Calculated properties

amorphous InGaZnO4 of low density (4.75 g/cm³), In atom (bonded to 5 O; 2.98 Å from the defect) at interstitial H (charge +1; as a hydroxyl; nearest metals Zn at 2.5 Å, In at 2.6 Å, Zn at 2.6 Å, In at 2.8 Å and In at 3.0 Å); HSE06 on r²SCAN geometries (remark: such values missed their lab check, which had only other elements; a learned potential made the glass); ¹¹⁵In NMR quadrupolar coupling parameter C_Q -122 MHz